Computed values

| crystal | symmetry | method | remark | result |
|---|---|---|---|---|
| ThRb₃F₇ | Cm, monoclinic | r²SCAN+SOC | - | valence-band spin-splitting energy 31 meV; valence-band linear Rashba/Dresselhaus spin-splitting coefficient 0.14 eV Å; conduction-band spin splitting 0.00 meV |
| SnAuTlTe₂ | P2/c, monoclinic | r²SCAN+rVV10 | - | average net Bader charge per Tl atom 0.45 e; average net Bader charge per Au atom -0.42 e; average net Bader charge per Sn atom 0.77 e; average net Bader charge per Te atom -0.40 e |
| Ti2PdPtZn4 | P-4m2 | r²SCAN | - | C_abs/V of a small sphere in water (400–700 nm) 15 μm²/μm³; C_abs/V of a small sphere in water (700–1350 nm) 3.5 μm²/μm³ |
| C₃₆H₂₈Fe₃N₁₀S₂ | P1̄, triclinic | r²SCAN+rVV10 | - | iron 3d occupation number per atom 6.6; DOS-weighted average of E − E_VBM over occupied Fe 3d states -0.98 eV; carbon 2p occupation number per atom 2.7; DOS-weighted average of E − E_VBM over occupied C 2p states -5.75 eV; nitrogen 2p occupation number per atom 3.1; DOS-weighted average of E − E_VBM over occupied N 2p states -5.74 eV |
| Al₂Zn₂Sr | I4/mmm, tetragonal | r²SCAN | - | density of states at the Fermi level 0.34 per eV per atom |
| C₆H₁₄CuN₂O₅ | C2/c, monoclinic | r²SCAN+rVV10 | - | average net Bader charge per N atom -1.15 e; average net Bader charge per H atom 0.24 e; average net Bader charge per Cu atom 1.17 e; average net Bader charge per C atom 0.67 e; average net Bader charge per O atom -1.26 e |
| TcNa₂F₇ | C2/c, monoclinic | r²SCAN | - | mean Tc spin magnetic moment including the spin polarization it induces 2 μ_B |
| VSn₂Ba₃O₉ | C2/m, monoclinic | r²SCAN+U | - | zz component of the Sn electric-field-gradient tensor in its principal axis system 2.91 ×10²¹ V/m²; EFG asymmetry parameter η at the Sn site 0.02; zz component of the V electric-field-gradient tensor in its principal axis system 4.90 ×10²¹ V/m²; EFG asymmetry parameter η at the V site 0.03; absolute value of the nuclear quadrupole coupling constant of vanadium 6.16 MHz; highest pure quadrupole resonance frequency of vanadium 1.32 MHz |
| UZn₂CsCl₈ | R3̄, rhombohedral | HSE | - | computed Eg 3.23 eV |
| Rh₄Sc₃Y | R3̄m, rhombohedral | r²SCAN | - | Y 4d projected DOS at the Fermi level (states/eV per Y atom) 0.23; Sc 3d projected DOS at the Fermi level (states/eV per Sc atom) 0.24; Rh 4d projected DOS at the Fermi level (states/eV per Rh atom) 0.27 |
| Al₄PdCo₃ | P4/mmm, tetragonal | r²SCAN | - | Co 3d projected DOS at the Fermi level (states/eV per Co atom) 0.39; Pd 4d projected DOS at the Fermi level (states/eV per Pd atom) 0.24; Al 3p projected DOS at the Fermi level (states/eV per Al atom) 0.16 |
| Ni3Sn2 | R-3m | r²SCAN | metallic, and in good metals electrons carry most of the heat | Pugh ratio (K/G) 2.24; compressional wave velocity 4.85 km/s; transverse sound velocity 2.57 km/s; vm 2.87 km/s; ΘD 343 K; glass limit of κ_lat 0.90 W/m-K |
| CrVSe4 | P-6m2 | r²SCAN+rVV10 | - | formation energy -0.70 eV per atom |
| CdCON2H4Cl2 | P-1 | r²SCAN+rVV10 | - | elastic constant C45 1.6 GPa; elastic constant C46 -3.9 GPa; elastic constant C56 -1.4 GPa |
| Al₂Ba₂Sb₃ | C2/m, monoclinic | r²SCAN+rVV10 | - | band center ε_5p − EF of occupied Sb states -2.69 eV |
| Cr₃MnLi₄O₈ | C2/m, monoclinic | r²SCAN+U | - | zz component of the Mn electric-field-gradient tensor in its principal axis system -5.22 ×10²¹ V/m²; EFG asymmetry parameter η at the Mn site 0.20; absolute value of the nuclear quadrupole coupling constant of manganese 41.6 MHz; highest pure quadrupole resonance frequency of manganese 12.4 MHz |